At the DFT (r2SCAN) level, the magnesium ruthenium fluoride Mg₂RuF₆ (P4₂/mnm) shows a volumetric mass density of 4.25 g/cc, an energy relative to the most stable decomposition products of 136 meV atom⁻¹ and a cohesive energy of 4.64 eV atom⁻¹.
According to r2SCAN+rVV10, the potassium copper selenide KCuSe (Pnma) has a volumetric mass density of 3.83 g/cc, an energy relative to the most stable decomposition products of 63 meV atom⁻¹ and a cohesive energy of 3.33 eV atom⁻¹.
According to DFT (r2SCAN), the yttrium technetium silicide YTcSi₂ (Cmcm) has an enthalpy of formation of -0.53 eV atom⁻¹.
At the an optimally tuned hybrid with spin-orbit coupling level, the tantalum oxide Ta₂O₅ (I4₁/amd) shows a calculated band gap Eg of 4.31 eV. In the lab, Ta2O5 (phase not stated) shows a band gap of 3.9 eV.
According to DFT (r2SCAN), the manganese aluminum nitride MnAlN₂ (P3m1) has a volume of 10.8 Å3/atom.
According to r2SCAN+U ΔSCF, scaled to measurement, Rb₅Ca₂Y₂TaO₁₀ (C2/m) has an estimated E_abs (Ce³⁺, lowest 4f→5d) of 2.28 eV.
According to DFT (r2SCAN), the hafnium lead boride Hf₃PbB₅ (P6̄m2) has a volumetric mass density of 11.65 g/cc.
At the hybrid DFT (HSE06) level, Ir2SbAsS2 (R3) shows a calculated band gap Eg of 2.26 eV.
According to r2SCAN+U, the manganese titanium oxide MnTi₃O₈ (Cmmm) has an incompressibility of 236 GPa.
According to DFT (r2SCAN), LiSiB₆ (Imma) has a magnetic moment per atom of 0.00 μB per atom.
According to r2SCAN+U, the cadmium nickel oxide CdNi₄O₅ (P4/nmm) has a volume of 10.1 Å3/atom.
According to r2SCAN+U, the (011) surface of CoVO4 (Cmcm) (on: cation) has an energy of adsorption of H₂O at a metal or metalloid ion site of -1.20 eV, an energy of adsorption of NH₃ at a metal or metalloid ion site of -1.66 eV and an adsorption energy difference (H₂O minus NH₃) at a metal or metalloid cation site of 0.46 eV.